Calculated properties

compound  system  method  remark  result
amorphous SiO2 with 4.1 OH per nm²  reaction O-H* + Ru(C6H6)(chd) → O-Ru(C6H6)(chd·H)* (Ru(C6H6)(chd) = (benzene)(1,3-cyclohexadiene)ruthenium), 1.45 nm² cell, gas at 10 Pa  transition-state theory on HSE06-D3(BJ)//r2SCAN+rVV10  r2SCAN+rVV10 missed its lab check on sticking probabilities; a lower path may exist; one patch of a glass that a learned potential made; the slab has a lower form  Arrhenius activation energy for reaction from the adsorbed state (250 °C) 0.74 eV; log10 of the first-order rate constant for reaction of the adsorbed species, in s⁻¹, at 250 °C 5.4; base-10 logarithm of the reverse rate coefficient in s⁻¹ at 250 °C 5.2; log10 of the forward rate per site in s⁻¹ at 250 °C, ignoring the reverse reaction 1.8
hydrogen interstitial in low-density a-InGaZnO4 with a density of 5.24 g cm⁻³  mean over sites  HSE06 (relaxed in HSE06) + transition-state theory with r2SCAN prefactors  a learned potential made the glass; not checked against measurements  order of magnitude (log10) of the per-second rate at which the proton moves to another O by its lowest-barrier hop at 100 °C, charge state +1 4.2; order of magnitude (log10) of the per-second rate at which the proton moves to another O by its lowest-barrier hop at 250 °C, charge state +1 6.7; order of magnitude (log10) of the per-second rate at which the proton moves to another O by its lowest-barrier hop at 400 °C, charge state +1 8.1
reaction Mo(CH3C(CH2)(CH3)N)((CH3)3CN)(N(CH3)2)2* → Mo((CH3)3CN)(N(CH3)2)2* + CH3C(CH2)(CH3)N* on Mo(111)  -  harmonic transition-state theory on optB88-vdW//rev-vdW-DF2  the same calculation in rev-vdW-DF2 missed its lab check on barriers; further bonds break past the saddle  log10 k_fwd (s⁻¹) at 200 °C 10.9; log10 k_fwd (s⁻¹) at 300 °C 11.3; log10 k_fwd (s⁻¹) at 400 °C 11.6; log10 of the reverse rate constant in s⁻¹ at 300 °C, per site at unit coverages -4.2
bare monoclinic HfO2(001)  surface Hf atom (bonded to 4 O, and to Cl of the adsorbate; 0.8 Å below the adsorbate-free surface's top heavy atom) beside reacted HCl (split into Cl (on Hf) and H (on O)), coverage 0.95 per nm²  r2SCAN ΔSCF on r2SCAN+rVV10 geometries  its lab check passed, but had no case like this; the surface is metastable, as it has a lower form; its calibration, in a metal, may not carry over; other products may be lower; less sure for a transition metal in a compound  binding energy E_b of the hafnium 4f7/2 level with respect to the vacuum level of the surface without adsorbates (calibrated to one measured line) 22.08 eV
interstitial H near the Si4O5N2/Si(001) interface  8.2 Å into the Si from interface 2, bonded to 2 Si at charge +1, bonded to 1 Si at charge -1  TASK  one site in one model; a metastable level in HSE06; the same calculation in HSE06 missed its lab check  (+1/0) charge transition level above the Si VBM 0.66 eV; (0/-1) charge transition level above the Si VBM 0.65 eV
Ru(0001)-p(2×2)-O (θ = 1/4, hcp sites)  Br atom (bonded to Hf) of intact adsorbed HfBr4, coverage 0.99 per nm²  RPBE ΔSCF on r2SCAN+rVV10 geometries  its lab check passed, but had no case like this; partly dissociated, with a bond stretched by over 18%; a bond of the surface opens  Br 3d5/2 core-level binding energy (CLBE, Fermi-level reference, aligned to one measured peak) 68.86 eV
coherently strained V on Os(0001)  2 monolayers  r2SCAN+rVV10  -  Φ 4.22 eV; shortest bond from the contact layer to a substrate Os atom 2.61 Å; mean Bader charge per first-layer atom 0.54 e; unsigned Hirshfeld spin moment per atom in the outermost layer 1.49 Bohr magnetons; d-band center (ε_d) of the topmost layer relative to E_F 0.68 eV
CH3F adsorbed on Si(111), with one H on each top Si atom  coverage 0.87 per nm², intact  HSE06-D3//r2SCAN+rVV10  not checked against measurements  E_ad (negative values indicate attraction to the surface) -0.14 eV
W(110) with 8.0 F per nm² on its terrace  etch step *WO2F + *F → WO2F2(g) (the W is an adatom, and takes F from the terrace), 1.13 nm² cell  r2SCAN+rVV10  not checked against measurements  reaction energy with the separated products as the final state 4.10 eV; reaction energy to the adsorbed products, before desorption 0.12 eV; product desorption energy 3.98 eV
Hf(NEtMe)4 adsorbed on bare Cu2O(111)  coverage 0.81 per nm², intact  ωB97M-V//r2SCAN+rVV10  not checked against measurements  E_ad (negative values indicate attraction to the surface) -4.06 eV
reaction RuCp2(g) + 2.024 Al(CH3)3(g) → RuAl(s) + 1.024 Al(CH3)2Cp(g) + 4/3 CpH(g) + 47/21 CH4(g)  -  r2SCAN+rVV10//rev-vdW-DF2  this method missed its lab check, putting depositions too far uphill  reaction energy (electronic) -2.08 eV; reaction Gibbs energy at 200 °C with all gaseous species at partial pressures of 1 bar -2.75 eV; reaction Gibbs energy at 300 °C with all gaseous species at partial pressures of 1 bar -2.89 eV; reaction Gibbs energy at 400 °C with all gaseous species at partial pressures of 1 bar -3.03 eV
acid-mediated (H3O⁺) hydrolytic scission of the Si–O bond in aqueous Si(OH)3-OTi(OH)3 (a molecular model of titanium silicate)  3 further explicit waters, etchant at 1 mol/L, associative path  ωB97M-V/SMD//B3LYP-D4  this method missed its lab check; includes the metal's uptake of water; the metal may hold too few waters; forms with a further bridge, which can be much lower, were left out  relative Gibbs energy of the pre-reactive complex (25 °C, separated reactants as zero) 19.9 kJ mol⁻¹; ΔG‡(TS1) vs. separated reactants (Si–O formation, 25 °C) 65.5 kJ mol⁻¹; G_rel of the 1st intermediate (adduct, T = 25 °C, referenced to separated reactants) 44.5 kJ mol⁻¹; G_rel of intermediate 2 (adduct, 25 °C, reference: reactants at infinite separation) 61.3 kJ mol⁻¹; Gibbs free energy of TS3 (Si-O bond cleavage) relative to the separated reactants at 25 °C 63.5 kJ mol⁻¹; free energy of the product complex with respect to the isolated reactants at 25 °C 26.6 kJ mol⁻¹